Simulation summary

crystal	symmetry	system	functional	remark	result
trigonal FOY	-	P in an interstitial position (P$_{\mathrm{i}}$)	HSE06 hybrid DFT	this charge state isn't settled	closest phosphorus–oxygen distance, charge state +5 1.53 angstrom; closest phosphorus–oxygen distance, charge state +3 1.60 angstrom; closest phosphorus–oxygen distance, charge state +1 1.68 angstrom; closest phosphorus–oxygen distance, charge state -1 1.70 angstrom; closest phosphorus–yttrium distance, charge state -3 2.46 angstrom
acetylacetone (enol) adsorbed on Ru(0001), with a full layer of H in fcc hollows	-	adsorbed as the whole molecule, 0.99 per square nanometre	RPA@PBEsol//r2SCAN+rVV10	not checked against measurements	energy of adsorption, negative when adsorption is favorable -0.50 eV
amorphous mixed oxide of indium, gallium and zinc in the atomic proportions 3:2:1	-	In atom (bonded to 5 O; to 6 O without the defect; 2.49 Å from the defect) at interstitial H (charge -1; as H on metal; nearest metals Ga at 1.6 Å, In at 2.5 Å, In at 2.7 Å, Ga at 3.2 Å and Ga at 3.3 Å)	LAK on r2SCAN geometries	such values missed their lab check, which had only other elements; a learned potential made the glass; usually not the lowest form at this charge; includes a lasting rearrangement of the glass	¹¹⁵In quadrupolar coupling constant C_Q 175 MHz
SiMe3(OH) adsorbed on hydroxylated monoclinic HfO2(-111), with 2.3 terminal OH and 2.3 bridging OH per nm²	-	adsorbed as the whole molecule, 0.76 per square nanometre	r2SCAN+rVV10	not checked against measurements	energy of adsorption, negative when adsorption is favorable -1.58 eV
the reaction Ir(CH2CHCH2)(CO)3* → Ir(CH2CCH2)(CO)3* + H* on Ir(111)	-	-	harmonic transition-state theory on r2SCAN+rVV10//rev-vdW-DF2	the same calculation in rev-vdW-DF2 missed its lab check on barriers; the barrier may be far too high, as the path may not begin at the reactant's lowest pose; it probably has a faster way to split	log10 of the reverse rate constant in s⁻¹ at 300 °C, per site at unit coverages 6.0; log10 of the reactive uptake coefficient per gas-surface collision at T = 300 °C 0.0
Si	-	C-Sb pair (C$_{\mathrm{i}}$–Sb$_{\mathrm{Si}}$), charge +2, spin 1/2, about Cs symmetry, nucleus: Si with 4 Si at 2.34 to 2.36 Å, 3.25 Å from the atom with the most spin, mean of 2 alike	HSE06 hybrid DFT	-	integrated spin magnetization in the atom's Voronoi volume 0.038 electrons; s contribution to the site's PAW-sphere spin magnetisation 0.003 electrons; p-orbital spin population in the atom's PAW sphere 0.016 electrons; d-projected spin magnetization within the atom's PAW sphere 0.001 electrons
reaction WH2Cp2* + H* → WH2(Cp)* + CpH* on W(110)	-	-	rev-vdW-DF2	this method missed its lab check; the barrier may be far too high, as the path may not begin at the reactant's lowest pose; only an estimate, as no saddle converged	ΔE‡ from the separately adsorbed reactants 1.62 eV
Cu(111)-adsorbed Si(CH$_3$)$_3$(OC(CF$_3$)(CHC(CF$_3$)(O)))	-	-	detailed balance with unit sticking on r2SCAN+rVV10//rev-vdW-DF2	the same calculation in rev-vdW-DF2 missed its lab check on binding energies	base-10 logarithm of the desorption rate constant in s⁻¹ at 200 °C 3.3; base-10 logarithm of the desorption rate constant in s⁻¹ at 300 °C 6.1; base-10 logarithm of the desorption rate constant in s⁻¹ at 400 °C 8.1
α-cristobalite SiO$_2$(101) surface with 4.9 single silanol groups per nm²	-	O atom (in C6H15HfO3; bonded to C and Hf; one of 3 alike) of the adsorbed product of the step O-H* + Hf(OEt)4 → O-Hf(OEt)3* + EtOH, coverage = 0.61/nm2	HSE06 ΔSCF on r2SCAN+rVV10 geometries	its lab check passed, but had no case like this; the product may have lower forms	E$_B$(O 1s) (adsorbate-free surface E$_{vac}$ = 0, calibrated to one experimental line) 536.59 eV; O 1s core-level shift with respect to the substrate line -1.36 eV
α-Al$_2$O$_3$	R-3c	Ca atom occupying an Al lattice site (Ca$_{\mathrm{Al}}$)	r2SCAN meta-GGA	-	Bader charge on Ca for defect charge state q = -1 1.51 e
amorphous mixed oxide of indium, gallium and zinc in the atomic proportions 1:3:6	-	Zn atom (neighbours O at 1.90, 2.00, 2.02 and 2.04 Å; nearest metal Zn at 2.97 Å), non-defective cell, melt-quench realization 1	LAK ΔSCF on r2SCAN geometries	not checked against measurements; a learned potential made the glass	ΔE$_B$(Zn 2p) with respect to the pristine-film Zn average -0.09 eV
I/Al(111) with 10.9 I atoms nm⁻² adsorbed on the originally clean surface	-	reaction I(g) → I(surface), simulation cell with a 0.83 nm² cross-section parallel to the surface	RPBE//r2SCAN+rVV10	r2SCAN+rVV10 missed its lab check; a rebuilt layer, which a real surface needn't reach	average ΔE of reaction over the coverage range from zero to the present coverage -1.69 eV